DFT results

We ran rev-vdW-DF2//r2SCAN+rVV10 on the reaction O-H* + SiH2(NMe2)2 → O-SiH2(NMe2)* + HNMe2 (first ligand exchange) on (101)-oriented alpha-cristobalite SiO2 with a silanol number of 4.9 OH/nm2 (all single silanols) (computational cell spanning 1.63 nm^2) (remark: not checked against measurements) and found that its adsorption energy E_ads of the reactant (negative = exothermic) is -0.91 eV and its reaction energy from separated reactants to separated products at the most favorable site found is -0.98 eV. We ran RPBE//r2SCAN+rVV10 on the reaction O-H* + AlMe3 → O-AlMe2* + CH4 (first ligand exchange) on Ge(100)-(2×1):OH,H with one OH and one H per dimer and the OH groups aligned along one side of the row (1.28 nm² simulation cell) (remark: not checked against measurements) and found that its E_ads before reaction (negative = bound) is -0.30 eV, its E_rxn (separated products vs. separated reactants) is -1.71 eV, its reaction energy at the most stable site found, from separated reactants to separated products is -1.81 eV, its reaction energy to the adsorbed product state, referenced to the separated reactants, before desorption is -1.45 eV and its product desorption energy is -0.26 eV.